DFT results

| Crystal | Case | Method | Remark | Result |
|---|---|---|---|---|
| amorphous 1:1:2 indium-gallium-zinc oxide | O atom (bonded to 1 In and 3 Zn; 3.88 Å from the defect) at interstitial H (charge +1; as a hydroxyl; nearest metals Zn at 2.6 Å, In at 2.6 Å, In at 2.8 Å, Zn at 2.8 Å and Ga at 3.0 Å) | HSE06 on r²SCAN geometries | such values missed their lab check; a learned potential made the glass | ¹⁷O quadrupole coupling constant (C_Q) -1.69 MHz |
| amorphous 4:2:3 indium-gallium-zinc oxide | O atom (bonded to 2 In and 2 Ga; 3.52 Å from the defect) at an O vacancy holding two H (charge +2; as one H on metal and a hydroxyl; the missing O was bonded to 3 In and 1 Zn; nearest metals In at 2.0 Å, Zn at 2.1 Å, In at 2.3 Å, In at 2.7 Å and Ga at 3.1 Å) | LAK on r²SCAN geometries | such values missed their lab check; a learned potential made the glass | ¹⁷O quadrupole coupling constant (C_Q) 2.95 MHz |
| amorphous 1:3:2 indium-gallium-zinc oxide | O atom (bonded to 2 Ga and 1 Zn; 3.78 Å from the defect) at an O vacancy holding one H (charge +1; as H on metal; the missing O was bonded to 3 Ga; nearest metals Ga at 1.7 Å, Ga at 1.9 Å, Ga at 2.0 Å, Zn at 3.5 Å and Zn at 3.5 Å) | r2SCAN | such values missed their lab check; a learned potential made the glass | ¹⁷O quadrupole coupling constant (C_Q) 5.58 MHz; quadrupolar asymmetry 0.78 |
| amorphous InGaZnO4 quenched at 270 K/ps | O atom (bonded to 2 In, 1 Ga and 1 Zn at 1.88 to 2.22 Å), melt-quench model no. 8, without defects | LAK on r²SCAN geometries | such values missed their lab check; a learned potential made the glass | ¹⁷O quadrupole coupling constant (C_Q) -3.64 MHz |
| amorphous 5:1:6 indium-gallium-zinc oxide | O atom (bonded to 1 In and 3 Zn; 3.36 Å from the defect) at an O vacancy (charge 0; the missing O was bonded to 2 In, 1 Ga and 1 Zn; nearest metals Ga at 1.6 Å, In at 1.8 Å, Zn at 2.3 Å, In at 2.7 Å and In at 3.5 Å) | r2SCAN | such values missed their lab check; a learned potential made the glass | ¹⁷O quadrupole coupling constant (C_Q) 3.57 MHz; quadrupolar asymmetry 0.12 |
| amorphous ternary oxide containing gallium and zinc in a mole ratio of 1 to 1 | O atom (bonded to 2 Ga and 1 Zn; 3.44 Å from the defect) at an O vacancy holding one H (charge +1; as H on metal; the missing O was bonded to 2 Ga and 1 Zn; nearest metals Zn at 1.9 Å, Ga at 2.1 Å, Ga at 2.2 Å, Ga at 3.2 Å and Zn at 3.2 Å) | LAK on r²SCAN geometries | such values missed their lab check; a learned potential made the glass | ¹⁷O quadrupole coupling constant (C_Q) 5.69 MHz |
| amorphous ternary oxide containing gallium and zinc in a mole ratio of 1 to 5 | O atom (bonded to 1 Ga and 3 Zn; 3.20 Å from the defect) at an O vacancy holding one H (charge -1; as H on metal; the missing O was bonded to 1 Ga and 2 Zn; nearest metals Zn at 1.8 Å, Zn at 2.1 Å, Zn at 2.7 Å, Zn at 2.7 Å and Ga at 2.9 Å) | r2SCAN | such values missed their lab check; a learned potential made the glass; metals trap two of the electrons, and in HSE06 such forms are almost never as stable as charge +1 | ¹⁷O quadrupole coupling constant (C_Q) -3.33 MHz; quadrupolar asymmetry 0.47 |
| Ga2O3 with an amorphous structure | O atom (bonded to 3 Ga; 2.83 Å from the defect) at an O vacancy (charge 0; the missing O was bonded to 3 Ga; nearest metals Ga at 1.3 Å, Ga at 1.7 Å, Ga at 3.0 Å, Ga at 3.2 Å and Ga at 3.3 Å) | r2SCAN | such values missed their lab check; a learned potential made the glass; includes a lasting rearrangement of the glass; the sign means little, as η is near 1 | ¹⁷O quadrupole coupling constant (C_Q) -4.53 MHz; quadrupolar asymmetry 0.92 |